Crystal; Symmetry; Case; Theory; Remark; Result
tetragonal EuAg2Si2; I4/mmm; +1.6% biaxial strain parallel to (110), zero out-of-plane strain; DFT (PBEsol); -; "DOS near EF (about ±0.2 eV) 1.447 states/eV per atom; spin polarization ratio near the Fermi energy 80.56 %; largest on-site spin moment 6.463 Bohr magnetons; strain energy 6.168 meV per atom; direction-averaged in-plane stress σip (positive for tension) 3.357 GPa"
tetragonal PtNi3; I4/mmm; ferromagnetic (100) sheets with alternating magnetization; DFT-LDA; doubtful: it includes the strain energy of another functional's geometry; relative energy E_rel (FM-initialized state taken as zero) 26.63 meV per Ni atom
AuCo2InSn4; P-3m1; -; SOGGA; -; theoretical energy band gap 0.00 eV
monoclinic CaMgSc8Cd2Zn4; P2/m; -; N12; doubtful: it includes the strain energy of another functional's geometry; heat of formation -0.11 eV per atom